DFT results

1. ordered GeTe0.5Se0.5 [R3m], gap: G0W0, wavelength: 1064, thickness: 500: derived from G₀W₀@r²SCAN calculated G₀W₀ gap 0.60 eV
2. Te2Se [C2]: derived from G₀W₀@r²SCAN calculated G₀W₀ gap 0.83 eV
3. La2TiO3S2 [Cm]: derived from G₀W₀@r²SCAN calculated G₀W₀ gap 3.67 eV
4. Sn2TeSe [Pmn21]: derived from G₀W₀@r²SCAN calculated G₀W₀ gap 0.88 eV
5. AlGeO3 [P-31m]: derived from G₀W₀@r²SCAN calculated G₀W₀ gap 6.33 eV